[r²SCAN+rVV10] Ir_6 cluster on 1L-WS2, lowest form found, unreacted with the surface (remark: this method missed its lab check): E_b = [n E_adatom/slab − E_cluster/slab − (n − 1) E_slab]/n = 1.94 eV, single-atom removal energy, referenced to an isolated adatom on the surface = 2.69 eV, formation energy per atom with respect to bulk metal = 2.84 eV, average binding energy per atom of the supported cluster, free-atom reference (positive = bound) = 4.74 eV, reaction energy for dissociation into adsorbed fragments of 3 and 3 atoms = 4.62 eV
[r²SCAN + Boltzmann transport with a constant mean free path] Tl2PdSe2 (Pbam), r2SCAN structure, axes c < a < b (remark: not checked against measurements; without dispersion, so weakly bound layers or chains may lie too far apart; its Fermi surface is small, so slight doping could change this greatly; it has a gap, or nearly one, in some functional, so may be no metal): three-axis-averaged transverse orbital Δρ/ρ(0) at Bℓ = 100 T nm (ℓ the mean free path) = 4.7 %, three-axis-averaged transverse orbital Δρ/ρ(0) at Bℓ = 1000 T nm (ℓ the mean free path) = 270 %, longitudinal orbital magnetoresistance Δρ/ρ at Bℓ = 100 T nm, averaged over three axes = 0.22 %, longitudinal orbital magnetoresistance Δρ/ρ at Bℓ = 1000 T nm, averaged over three axes = 1.8 %
[a mean-field microkinetic model on r²SCAN+rVV10//rev-vdW-DF2 (worse than guessing on published processes)] thermal ALD of CuAl2 on Al-terminated θ-CuAl2(001) from [Cu(iPr-amd)]2, then AlCl3, then H2, doses: 10 Pa for 2 s then 100 Pa for 10 s then 100 Pa for 10 s, with 5 s purges, iPr-amd: N,N'-diisopropylacetamidinate (remark: this model missed its lab check; the precursor already loosens a ligand as it lands; the model has no sink for the precursor's carbon, so any that stays limits growth; saturation is unsure, as dense layers rebuild the surface; no growth of CuAl2, with solid C favoured; that may be false, as this functional puts deposition too far uphill; not yet steady): net per-cycle Al growth at 200 °C = -0.0071 atoms/nm², net per-cycle Cu growth at 200 °C = 0.00 atoms/nm², net per-cycle Al growth at 300 °C = -0.0073 atoms/nm², net per-cycle Cu growth at 300 °C = 0.0069 atoms/nm²
[DD-r²SCAN + one-dimensional multiphonon theory with HSE06 coupling] wurtzite gallium nitride, Na at the Ga position, net spin 2 μB at charge 0 and 1 μB at charge -1 (remark: from an extrapolated curve; other routes probably dominate; depends on where the coupling is taken; such values missed their lab check badly, and real capture can be far faster): hole trapping cross-section at 300 K, direct multiphonon mechanism, trap charge -1 before capture = 3.9e-16 cm²
[rev-vdW-DF2] hydroxylated m-HfO2(-111) (2.3 terminal OH and 2.3 μ-OH per nm²), band of the O-C stretch of CH3 bonded to O (mixed with the rock of CH3 bonded to O; the higher in wavenumber of 2 such; one mode per cell) at the reacting site after the step O-H* + Hf(OMe)4 → O-Hf(OMe)3* + MeOH, 1.3 nm² cell (remark: the product may have lower forms): ⟨d⟩ of the stretching bonds = 1.400 Å
[r²SCAN+rVV10] initially bare wurtzite ZnO(10-10) with 1.5 O/nm² each replaced by 2 Cl, 1.34 nm² cell: broken back-bond count per simulation cell = 0.0
[HSE06] 4H-SiC (P63mc), vacancy of C next to a vacancy of Si, 4H polytype, charge +1, spin 3/2, on the hexagonal site of C and the hexagonal site of Si, about C3v symmetry, nucleus: Si with 4 C at 1.85 to 1.89 Å, 1.85 Å from the atom with the most spin, mean of 3 alike (remark: a state with opposed spins is lower; not HSE06's ground state; the isotropic part lacks core polarization): ²⁹Si HFC A_xx (principal value of smallest magnitude) = 10.4 MHz, ²⁹Si A-tensor principal component of second-largest magnitude = 10.4 MHz, ²⁹Si A-tensor eigenvalue of greatest magnitude = 10.7 MHz
[DD-r²SCAN + one-dimensional multiphonon theory with HSE06 coupling] wurtzite aluminum nitride (P63mc, no. 186), Ni at the Al position, net spin 2 μB at charge +1 and 3 μB at charge 0 (remark: near or past the s-wave limit, so it only shows fast capture; depends on where the coupling is taken; such values missed their lab check badly, and real capture can be far faster): hole trapping cross-section at 300 K, direct multiphonon mechanism, trap charge 0 before capture = 7.1e-14 cm²
[rev-vdW-DF2] CH2OH* on PhEt-covered Ru(10-15) (1.8 PhEt nm⁻²), 1.69 nm² cell, PhEt: ethylbenzene: smallest bond length between C of the adsorbate and Ru of the surface = 2.15 Å, smallest bond length between H of the adsorbate and Ru of the surface = 1.89 Å, max. C-H bond length (adsorbate) = 1.19 Å, C–O bond length in the adsorbate = 1.42 Å, O–H bond length in the adsorbate = 0.99 Å
[PBE0-D3(BJ) on r²SCAN+rVV10 geometries] amorphous ZrO2, one Kr atom, at one cell's lowest site, centred 1.62 Å from the nearest atom of the undisturbed glass, closest contact Kr to O 2.70 Å (remark: not checked against measurements; a learned potential made the glass; bonds of the glass change): incorporation energy relative to the isolated gas species (negative if bound) = 2.47 eV
[DD-RSH-CAM] zinc-blende gallium phosphide (F-43m, no. 216), Zr at the Ga position (remark: this method missed its lab check on levels): 0–0 transition energy for hole capture starting from charge state 0 = 1.39 eV, Franck–Condon relaxation energy on hole trapping by the 0 charge state = 0.12 eV, PL band maximum ħω_max for radiative capture of a VBM hole in charge state 0 = 1.28 eV, PL band width W(300 K) for hole capture by the 0 state = 0.18 eV
[B2GP-PLYP-D3(BJ)//ωB97X-D3(BJ)] the gas-phase dissociative electron attachment e⁻ + ClCO → CCl⁻ + O (remark: not checked against measurements): 0 K thermochemical limit for the reaction = 6.04 eV
[HSEsol] sinoite (disilicon dinitride oxide), C at the N position, in its lowest form at each charge (remark: not checked against measurements): relaxation volume in charge state -1 with the Fermi level at the valence band maximum = 7.3 Å³, relaxation volume ΔV_rel of the -1 charge state, Fermi energy at the conduction band edge = -2.1 Å³, biaxial strain coefficient of the formation energy ((001) plane, tensile strain positive) in charge state -1, Fermi energy at the valence-band maximum = -95 meV/%, slope of defect formation energy vs. tensile strain, uniaxial stress along [100], charge -1, Fermi level at the valence band edge = -35 meV/%
[r2SCAN] corundum (alumina), Si at the Al position, charge +1: off-center displacement of Si = 0.05 Å
[optB88-vdW//rev-vdW-DF2] Rh(cyclo[CH2CHCHCHCHCH])(EtCp) adsorbed on Rh(211) (remark: the same calculation in rev-vdW-DF2 missed its lab check; a bond is so stretched that an adsorbate may be little more than its pieces; some starts fell apart, so it may be short-lived): formation energy relative to Rh(s), CH4(g) and H2(g) = 9.06 eV
[rev-vdW-DF2//r²SCAN+rVV10] initially bare Al(111), after adsorbing 3.6 H per nm², reaction H(g) → H(surface), 0.83 nm² cell (remark: r2SCAN+rVV10 missed its lab check): average ΔE of reaction over the coverage range from zero to the present coverage = -2.18 eV
[PBEsol + Landauer transport] asymmetric 73° grain boundary (1 0 -1)/(2 -1 -9) in D023 Al3Zr (remark: the same calculation in r2SCAN missed its lab check on pure metals' clean boundaries): areal resistance = 3.08 fΩ m², mean electron reflectivity seen from the (1 0 -1) grain = 58.9 %, mean electron reflectivity seen from the (2 -1 -9) grain = 52.0 %, Landauer conductance per unit area = 0.1802 ×10¹⁵ S/m²
[RPBE on r²SCAN geometries] an extra Rh atom in amorphous W2C, relaxed from the largest voids, mean over sites (remark: not checked against measurements; a learned potential made the glass; the glass settled further at some sites): formation energy in the Rh-rich limit (bulk Rh reference) = 0.38 eV
[RPBE//rev-vdW-DF2] an adlayer of OH on Si-terminated tetragonal WSi2(112), 1.24 nm² cell (remark: not checked against measurements; the surface itself rearranges): ΔE_f per adsorbate at 7.2 nm^-2 vs. H2O(g) and H2(g), mean = -0.85 eV, ΔE_f per adsorbate at 9.6 nm^-2 vs. H2O(g) and H2(g), mean = -0.74 eV, ΔE_f per adsorbate at 12.1 nm^-2 vs. H2O(g) and H2(g), mean = -0.66 eV, ΔE_f per adsorbate at 14.5 nm^-2 vs. H2O(g) and H2(g), mean = -0.52 eV
[HSE06 ΔSCF on r²SCAN+rVV10 geometries] bare hexagonal La2O3(0001), C atom (in C3H9Si; bonded to 3 H and Si, and to La of the surface) of the adsorbed product of the step SiMe3(NMe2) → SiMe3* + NMe2*, coverage 0.83 per nm² (remark: its lab check passed, but had no case like this; the product may have lower forms; a little less sure, as it converged slowly): C 1s BE (vs. E_vac of the adsorbate-free surface, one-point calibration to experiment) = 288.94 eV
[RPBE//rev-vdW-DF2] RhF2 adsorbed on the Al/Rh-terminated RhAl(110) surface (remark: the same calculation in rev-vdW-DF2 missed its lab check): formation energy relative to Rh(s), HF(g) and H2(g) = 0.06 eV
[r²SCAN+rVV10//rev-vdW-DF2] reaction PH* → H* + P* on Mo/N-terminated β-Mo2N(001) (remark: not checked against measurements; the program warned about an electronic state): surface reaction energy ΔE, each adsorbate in its own cell = -0.56 eV
[PBE0-D3(BJ)//ωB97X-D3(BJ)] gas-phase dissociation WOCl4(SMe2) → WOCl4 + Me2S (remark: not checked against measurements): 0 K bond dissociation energy = 0.75 eV
[r2SCAN] hydrogen interstitial defect in a-Ga-Zn-O, Ga/Zn = 2/1, charge +1, as a hydroxyl whose O is bonded to Ga at 1.90 Å, Zn at 2.11 Å, Zn at 2.14 Å, with the next O 1.6 Å from H (remark: a learned potential made the glass; this method's wavenumbers just missed their lab check): ν_O-H (harmonic) = 2992 cm-1, R_O-H = 1.000 Å, net atomic charge of H from Bader analysis = 0.61 e
[DD-RSH-CAM] wurtzite cadmium selenide, As at the Cd position (remark: spin-orbit coupling matters here, and is left out; a charge may not be stable): trap level E_t − E_v (3+/2+) = 0.18 eV, trap depth E_c − E_t (3+/2+) = 1.92 eV, trap level E_t − E_v (2+/1+) = 0.41 eV, trap depth E_c − E_t (2+/1+) = 1.70 eV
[HSE06] beta-silicon nitride (P63/m, no. 176), Ge at the N position, charge +2, spin 1/2, on the N site with 3 Si at a mean 1.73 Å, about C1 symmetry, nucleus: Si with 3 N at 1.69 to 1.72 Å and 1 Ge at 2.23 Å, 2.23 Å from the atom with the most spin (remark: this charge is never the stable one): Voronoi spin population of the atom = 0.031 electrons, net s-electron spin within the atom's projector augmented-wave sphere = 0.002 electrons, local p-channel spin population (PAW-sphere projection) = 0.010 electrons, d contribution to the site's PAW-sphere spin magnetisation = 0.005 electrons
[transition-state theory on HSE06-D3(BJ)//r²SCAN+rVV10] Cu2O(100) with 5.6×10¹⁴ cm⁻² bridging OH (copper native oxide model), reaction O-H* + MoCl5 → O-MoCl4* + HCl at a full inhibitor layer of bis(dimethylamino)dimethylsilane (bound by SiMe2(NMe2)2 + H* → SiC4H12N* + C2H7N; 1.4 per nm²), less one molecule per cell,, 1.43 nm² cell, gas at 10 Pa (remark: not checked against measurements; its electronic state is in doubt; with estimated vibrations): Arrhenius activation energy of the reaction from the adsorbed state at 400 °C = 0.59 eV, lg(k/s⁻¹) for the reaction starting from the adsorbed state, 400 °C = 8.8, log10 of the rate constant of the reverse reaction in s⁻¹ at 400 °C = 9.7, log10 of the probability of reaction per gas-surface collision at 400 °C = 0.0
[ωB97M-V//ωB97X-D3(BJ)] the gas-phase dissociation SiCl3Br⁻ → SiCl2Br + Cl⁻ (remark: not checked against measurements): dissociation energy (T = 0 K) = 1.97 eV
[PBE0-D3(BJ)//ωB97X-D3(BJ)] gaseous MoCl4 (remark: the singlet is spin-contaminated, so the true gap may be twice this): relative energy of the singlet (triplet taken as zero) = 35.2 kJ mol⁻¹
[r2SCAN] amorphous InZnO_x (In/Zn = 1/3), H atom (neighbours Zn at 1.67 Å (which has 3 O), Zn at 1.71 Å (4 O); nearest O at 2.44 and 2.55 Å) at interstitial H (charge -1; as H on metal; nearest metals Zn at 1.7 Å, Zn at 1.7 Å, Zn at 2.6 Å, Zn at 2.6 Å and Zn at 2.7 Å) (remark: such values missed their lab check, which had only other elements; a learned potential made the glass; usually not the lowest form at this charge): electric quadrupole coupling constant C_Q of the ²H nucleus = 0.050 MHz, quadrupole asymmetry parameter η = 0.52
[PBEsol] wurtzite AlN alloyed with Gd at 33.3% of the cation sites, (0001) film at -2% biaxial strain, one quasi-random Al32Gd16N48 cell, uniform polarization reversal through the layered hexagonal structure (remark: not checked against measurements): ferroelectric switching barrier = 444.9 meV per formula unit, relative energy of the reversed state (initial state = 0, dopants not redistributed) = 4.4 meV per formula unit
[HSE06 on r²SCAN+rVV10 geometries] brookite TiO2:Be (1 Be_Ti + 1 V_O per 16 f.u.), lowest arrangement found, stress-free, space group P1 (remark: not checked against measurements; the brookite cell is partly reconstructed; the brookite cell's phonons weren't tested): calculated band gap E_g = 3.98 eV